Computed values

According to r2SCAN+rVV10, Ni4 cluster on Ir(111) (most favorable stacked or standing-up configuration) has a shortest Ni-Ni distance in the cluster of 2.28 Å, a distance to the nearest surface Ir atom of 2.50 Å, a Q_Bader of the cluster of 0.74 e, a sum of the Hirshfeld spin moments of the cluster atoms of 4.1 Bohr magnetons and an E_adh (vs. isolated cluster at its as-adsorbed geometry, positive if bound) of 9.11 eV.
At the r2SCAN+rVV10 level, a 6-atom Ni cluster on monolayer 1T-PtSe2 (lowest heaped or upright form) shows a shortest Ni-Ni distance in the cluster of 2.29 Å, a distance to the nearest surface Se atom of 2.27 Å, a Q_Bader of the cluster of 1.00 e, a sum of the Hirshfeld spin moments of the cluster atoms of 3.5 Bohr magnetons and an E_adh (vs. isolated cluster at its as-adsorbed geometry, positive if bound) of 5.95 eV.
At the r2SCAN+rVV10 level, Ni_6 on hydroxylated monoclinic HfO2(-111), terminal OH density 2.3 nm⁻², bridging OH density 2.3 nm⁻² (most favorable stacked or standing-up configuration) shows a shortest Ni-Ni distance in the cluster of 2.22 Å, a distance to the nearest surface O atom of 1.87 Å, a Q_Bader of the cluster of 0.28 e, a sum of the Hirshfeld spin moments of the cluster atoms of 4.2 Bohr magnetons and an E_adh (vs. isolated cluster at its as-adsorbed geometry, positive if bound) of 6.21 eV.